DFT results

[r2SCAN+rVV10] Ba4HfAs4 (P42/nmc): average volume per atom = 35.0 Å³/atom
[r2SCAN+U] Li2Cu2F5 (P-1): average volume per atom = 10.3 Å³/atom
[r²SCAN] V-Ni-Pt compound VNi2Pt2 (C2/c): average volume per atom = 12.9 Å³/atom
[r2SCAN+rVV10] barium strontium sulfide BaSr2S3 (Immm): average volume per atom = 29.1 Å³/atom
[r2SCAN+rVV10] C16H28Cu4I4N4O2S2 (P-1): average volume per atom = 11.9 Å³/atom
[r²SCAN] Sc-Ru-Ir-Ga compound Sc2RuIrGa4 (Amm2): average volume per atom = 16.6 Å³/atom
[r²SCAN] RbPuF6 (R-3): average volume per atom = 17.0 Å³/atom
[r2SCAN+U] lithium manganese iron oxide Li4MnFe3O8 (C2/m): average volume per atom = 9.1 Å³/atom